{"compound": "(2×1)-reconstructed Si(100) surface with each dimer atom capped by a single H", "system": "etch step (*Si)2(*SiH)SiH + HCl(g) → (*Si)(*SiH)SiHCl + *SiH (HCl breaking the Si-Si back bond; biaxially strained by -2%), lateral cell size: 1.14 nm²", "method": "r2SCAN+rVV10", "remark": "not checked against measurements", "adsorption energy of the pre-reaction complex (negative if exothermic) [eV]": -0.15, "ΔE_rxn from isolated reactants to product [eV]": -0.13}
{"compound": "alpha-cristobalite SiO2 (101) surface, single silanol coverage 4.9 /nm²", "system": "reaction O-H* + SiMe3(NMe2) → O-SiMe3* + HNMe2 (first ligand exchange), 1.63 nm² simulation cell", "method": "HSE06-D3(BJ)//r2SCAN+rVV10", "remark": "not checked against measurements", "precursor-state adsorption energy before reaction (negative = bound) [eV]": -1.05, "E(separated products) − E(separated reactants) [eV]": -1.07, "energy of the adsorbed products relative to the separated reactants, before desorption [eV]": -1.89, "energy needed to release the adsorbed product into the gas phase [eV]": 0.82}